Calculated properties

SiCl2SiCl3 adsorbed on Si/Ti-terminated C54-TiSi2(131) (axes a < b < c) / rev-vdW-DF2 (remark: some starts fell apart, so it may be short-lived) / shortest adsorbate-to-substrate Si–Ti bond distance 2.50 Å / shortest adsorbate-to-substrate Cl–Ti bond distance 2.39 Å / max. Cl-Si bond length (adsorbate) 2.44 Å / d_Si–Si of the adsorbed species 2.41 Å